With hybrid DFT (HSE06), we obtain for Y2OTe2 in No. 187 (+2% [0001] uniaxial strain) a calculated energy band gap of 1.1 eV.
Calculations on ZrGeO4 (zirconium germanate) in No. 119 ((110) plane strained biaxially by +3%) with rigid-ion Morse (force field) (remark: doubtful: it relaxed to a cell whose proportions differ from the given one's by over 8%) yield a strain energy of 18.97 meV/atom and a direction-averaged in-plane stress σ_ip (positive for tension) of 8.102 GPa.
Calculations on Cd3STe2 in No. 164 with DFT (PBEsol) yield an enthalpy of formation of -0.3 eV atom⁻¹.
With rev-vdW-DF2, we obtain for SnGeSe2 in No. 26 ((001) plane strained biaxially by -0.75%) a cell length a of 4.000 Å, a unit-cell edge length b of 4.414 Å, a c lattice constant of 11.33 Å, a density ρ of 5.798 g/cm3, a nearest-neighbor distance averaged over all atoms of 2.634 Å and a minimum first-shell distance around Se of 2.553 Å.
With PW91, we obtain for ZnTlGe in No. 186 (in the LiTlGe lattice) a density of states within about 0.2 eV of the Fermi energy of 0.442 states/eV per atom.
With PET-OMat-S+D3(BJ) (machine-learned potential), we obtain for AuCuAl2O4 in No. 187 (at 9 GPa) an atomic volume of 10 A^3/atom.
With DFT (PBE), we obtain for Mo (molybdenum) in No. 229 a density of states within about 0.2 eV of the Fermi energy of 0.633 states/eV per atom, a Fermi-surface average of v_F of 7.740 10⁵ m/s, a G_VRH of 117.4 GPa, a modulus of elasticity (Hill average) of 306.4 GPa, an elastic stiffness constant C11 of 460.5 GPa and an elastic stiffness constant C12 of 161.4 GPa. As measured, it has a shear modulus of 123 GPa (isotropic-solid value), a Young's modulus of 324 GPa (bcc), a C11 of 460 GPa (bcc, single crystal, 298 K) and a C12 of 172 GPa (bcc, single crystal, 300 K, adiabatic).
With PET-MAD-S 1.6 (machine-learned potential), we obtain for PbPtCo2O4 in No. 10 a bulk elastic modulus of 196 GPa.
Calculations on Cu6PtNi in No. 123 with DFT (PBEsol) yield a calculated energy band gap of 0.0 eV.
Calculations on Cr2FeRuN in No. 123 ((110) plane strained biaxially by -1%) with DFT (PBEsol) yield an atomic volume of 10 A^3/atom.
Calculations on K2ClBr in No. 166 (+1.6% (0001) biaxial strain, out-of-plane dimension fixed) with DFT (PBE) yield a nearest-neighbor distance averaged over all atoms of 3.280 Å, a minimum first-shell distance around Br of 3.354 Å and a longest Br bond length in the first coordination shell of 3.354 Å.
Calculations on cubic BaZrO3 in Pm-3m (+2% biaxial strain in the (110) plane) with AM05 yield a strain energy of 10.72 meV/atom and a direction-averaged in-plane stress σ_ip (positive for tension) of 5.747 GPa.